a 6-atom Pt cluster on Ag(111), lowest heaped or upright form
functional: r²SCAN+rVV10
minimum Pt–Pt distance within the cluster: 2.56 Å
shortest interatomic distance to Ag in the surface: 2.60 Å
Σq_Bader over the cluster atoms: -0.97 e
net Hirshfeld spin moment of the cluster: 1.8 μB
metal–support adhesion energy of the whole cluster, with the free cluster held in its adsorbed shape (positive if bound): 9.94 eV

a 3-atom Pt cluster on monolayer WSe2, lowest heaped or upright form
functional: r²SCAN+rVV10
minimum Pt–Pt distance within the cluster: 2.44 Å
shortest interatomic distance to Se in the surface: 2.37 Å
Σq_Bader over the cluster atoms: -0.17 e
net Hirshfeld spin moment of the cluster: 0.0 μB
metal–support adhesion energy of the whole cluster, with the free cluster held in its adsorbed shape (positive if bound): 2.97 eV

3-atom platinum cluster on the (110) surface of molybdenum, lowest flat-lying form
functional: r²SCAN+rVV10
minimum Pt–Pt distance within the cluster: 2.74 Å
shortest interatomic distance to Mo in the surface: 2.50 Å
Σq_Bader over the cluster atoms: -2.21 e
net Hirshfeld spin moment of the cluster: 0.0 μB
metal–support adhesion energy of the whole cluster, with the free cluster held in its adsorbed shape (positive if bound): 15.50 eV

Pt_2 adsorbed on O-for-N substituted TiN(111) (the next N layer fully replaced by O), lowest flat-lying form
functional: r²SCAN+rVV10
remark: an idealized termination
minimum Pt–Pt distance within the cluster: 2.45 Å
shortest interatomic distance to O in the surface: 1.95 Å
Σq_Bader over the cluster atoms: 0.21 e
net Hirshfeld spin moment of the cluster: 0.0 μB
metal–support adhesion energy of the whole cluster, with the free cluster held in its adsorbed shape (positive if bound): 1.74 eV

Pt_6 on clean Ta-terminated θ-TaN(0001), lowest heaped or upright form
functional: DFT-PBEsol
minimum Pt–Pt distance within the cluster: 2.59 Å
shortest interatomic distance to Ta in the surface: 2.56 Å
Σq_Bader over the cluster atoms: -4.05 e
net Hirshfeld spin moment of the cluster: 0.0 μB
metal–support adhesion energy of the whole cluster, with the free cluster held in its adsorbed shape (positive if bound): 25.92 eV

Pt_4 cluster on the clean m-HfO2(-111) surface, lowest heaped or upright form
functional: r²SCAN+rVV10
minimum Pt–Pt distance within the cluster: 2.48 Å
shortest interatomic distance to O in the surface: 2.07 Å
Σq_Bader over the cluster atoms: -0.27 e
net Hirshfeld spin moment of the cluster: 0.0 μB
metal–support adhesion energy of the whole cluster, with the free cluster held in its adsorbed shape (positive if bound): 6.93 eV